Calculated properties

crystal  symmetry  case  functional  remark  result  experimental value
MoPt  P4/mmm  -  PBEsol+DMFT  -  highest long-lived on-site d-electron moment in the paramagnetic (PM) phase 0.153 μB; maximum instantaneous local moment of a d shell 1.771 μB; quasiparticle mass renormalization 1.116  -
HgZn3SSe3  P3m1  -  DFT-HSE06  without LO-TO splitting  highest phonon wavenumber at q = 0 (without LO–TO splitting) 311 1/cm  -
Ti2TaRh3  P4/mmm  -  DFT-r2SCAN  -  calculated energy band gap 0.00 eV  -
CuGeSiP3  Cm  -  DFT-r2SCAN  -  mean distance d_avg of the 4 nearest atoms from the Cu site 2.257 angstrom  -
C38-type manganese aluminum germanide  -  under 15 GPa pressure  DFT-r2SCAN  -  unit-cell parameter a 3.717 angstrom; c 5.812 angstrom; density ρ 6.391 g/cc; average distance from each atom to its closest neighbor 2.440 angstrom; shortest bond length from Al to its first coordination sphere 2.420 angstrom; longest Al–X distance (X = first-shell neighbor) 2.631 angstrom  MnAlGe (tetragonal, P4/nmm) at ambient pressure: a = 3.91, c = 5.943 Å (X-ray diffraction), density = 5.65 g/cm³
Mg2NiCu  Fm-3m  -  PET-OMat-S (machine-learned potential)  -  incompressibility 80 GPa  -
Sn2OFBr  Cmme  shear strain of +5.4% between the [010] and [001] directions  DSH  -  calculated energy band gap 2.95 eV  -
CoNi2In2  P3m1  -  optPBE-vdW  -  electronic DOS in a window of about ±0.2 eV centered on the Fermi energy 1.073 states/eV per atom; spin polarization ratio near the Fermi energy -36.78 %; largest single-site spin moment (m_max) 0.997 μB  -
MgCd2HgSeTe3  Cm  -  MACE-MPA-0+D3(BJ) (machine-learned potential)  -  atomic volume 33.1 Å³ per atom  -
Al2PAs  R3m  +2.25% biaxial strain in the (0001) plane, other dimensions held  DFT (LDA)  -  energy relative to the unstrained structure 12.79 meV per atom; average of the two in-plane principal stresses (tension taken as positive) 4.050 GPa  -
MgHg3SeTe3  R3m  -  SOGGA  without LO-TO splitting  highest phonon wavenumber at q = 0 (without LO–TO splitting) 258 1/cm  -
CoRhSi4  I422  -  RPA@r²SCAN  -  formation energy referenced to the I4/mcm phases of CoSi2 and RhSi2 22.82 meV per atom  -